crystal; space group; system; functional; remark; result
TiNbAl6; C2/m; neutral Al vacancy (next to 8 Al, 3 Nb and 1 Ti), 24-atom cell; DFT (PBEsol); -; density of states within about 0.4 eV of the Fermi level 0.509 states/eV per atom
β-TaNO (010); -; 10.1 Å film; BLYP; -; electron affinity 2.10 eV
Si2CGe; P3m1, trigonal; -; PET-OMat-S (machine-learned potential); -; volume 16.1 Å³ per atom
Al2GaB3N3P3 (10-10); P31m, trigonal; 14.3 Å film; r2SCAN meta-GGA; doubtful: it includes the strain energy of another functional's geometry; surface energy 1.39 J/m²
A15 Nb3Ga; Pm-3n, cubic; neutral gallium monovacancy, 32-atom cell, Nb-rich; DFT (PBE); -; formation energy 3.04 eV
Li2NbBiO6; R3; -; r2SCAN+rVV10; -; volume 11.6 Å³ per atom
graphite (carbon); P6_3/mmc, hexagonal; free-standing 2D crystal, 4 layers; rev-vdW-DF2; -; cleavage energy 0.39 J/m²
TaNbC; P3m1; neutral C vacancy, 27-atom cell, from the pure elements; PET-OMAD-S (machine-learned potential); -; formation energy 2.54 eV
rhombohedral tungsten disulfide; -; free-standing 2D crystal, 2 layers; DFT (PBE); doubtful; electron affinity 3.83 eV
bismuth telluride; R-3m, rhombohedral; free-standing 2D crystal, 1 layer; PBE+D3(BJ); -; cleavage energy 0.45 J/m²
marcasite FeS2; Pnnm; (010) surface, 8.1 Å film; GLLB-SC; doubtful; calculated band gap 0.60 eV
Pd; -; (110) film, about 8 Å thick, with Ag for the outermost Pd; optB88-vdW; -; density of states within about 0.2 eV of the Fermi level 1.257 states/eV per atom